First-principles data

LiCu₂TaSeS₃ in Ima2, no. 46 | DFT (PBEsol) | computed Eg 1.7 eV
Li2CuSbS4 in Pc | LC-ωPBE | computed Eg 7.2 eV
BaDyO₆I in P312, no. 149 | HSE06 hybrid DFT | computed Eg 1.7 eV
Li₂Al₂SiS₆ in Cc, no. 9 | HSE06 hybrid DFT | computed Eg 4.0 eV
C₁₀H₂F₄O₂S in P-1, no. 2, pressure: 4 GPa | evGW@r2SCAN | computed Eg 5.9 eV
K₃In₂Br₅ in I4/mmm, no. 139, ε_biax = -2.4% in the (100) plane | evGW@r2SCAN | computed Eg 3.2 eV
Co₇Ni₅ in Pmm2, no. 25, uniaxial strain ∥ [001]: +1% | HSE06 hybrid DFT (remark: doubtful: the cell isn't fully relaxed) | computed Eg 0.0 eV
Mn₄Ni₅ in I4/mmm, no. 139, ε_biax = +3% in the (001) plane | DFT (PBEsol) (remark: not the ground state) | computed Eg 0.0 eV
TiFe₄Ir in F-43m, no. 216, ↑↑ spin arrangement | DFT-LDA | computed Eg 0.0 eV
BaNa₂GeSSe₃ in Cm, no. 8, ε_biax = +1% in the (001) plane | r2SCAN meta-GGA | computed Eg 2.1 eV
barium monosulfide in P6₃/mmc, no. 194, +6.75% shear, axes [0001] and [11-20] | TPSS | computed Eg 2.1 eV [experiment: unstrained BaS (Fm-3m): band gap 3.78 eV]
HfZr₂S₃Se₃ in Cm, no. 8, ε_biax = +1.6% in the (001) plane | rev-vdW-DF2 | computed Eg 0.6 eV